DFT results

Si-doped monoclinic ZrO2 (P21/c) with 6.25% of cation sites doped and uncompensated O vacancies on 1.56% of O sites, stress-free, one quasi-random Zr30Si2O63 cell; r2SCAN+rVV10; effective coordination number of Si 3.5; mean bond length of Si 1.701 Å; effective coordination number of Zr 6.5; mean bond length of Zr 2.131 Å; effective coordination number of O 3.1; mean bond length of O 2.087 Å
6.25 cat.% Si-doped tetragonal ZrO2 (P42/nmc), dopants filling adjacent cation planes in turn normal to the polar-phase c axis, stress-free, Zr30Si2O64 cell; r2SCAN+rVV10; effective coordination number of Si 4.0; mean bond length of Si 1.669 Å; effective coordination number of Zr 6.6; mean bond length of Zr 2.146 Å; effective coordination number of O 3.0; mean bond length of O 2.084 Å